Simulation summary

According to MACE-MPA-0 (machine-learned potential), Ta₂MoSiC₄ (P3m1) (remark: without LO-TO splitting) has an ω_max(Γ) of 584 cm⁻¹. According to PET-MAD-S 1.6 (machine-learned potential), HgPb₃S₃Se (Pmmm) (remark: without LO-TO splitting) has an ω_max(Γ) of 210 cm⁻¹. According to MACE-MPA-0+D3(BJ) (machine-learned potential), Hg3Be2S5 (R3m) (remark: without LO-TO splitting) has an ω_max(Γ) of 592 cm⁻¹. According to Stillinger-Weber (force field), Cd₂HgS₂Te (Cm) (remark: without LO-TO splitting) has an ω_max(Γ) of 361 cm⁻¹.